Calculated properties

Formula  Symmetry  Case  Functional  Remark  Directionally averaged hole effective mass (harmonic mean) [m0]
CrCuO2  C2/m  -  PBEsol+U  doubtful  1.796
O4ScTa  P-4m2  -  rSCAN  -  1.260
HfN8Si5  I-4  -  DFT (LDA)  doubtful  2.080
AlGaIn2O6  R3  -1.6% biaxial strain parallel to (0001)  DFT-PBE  doubtful  2.063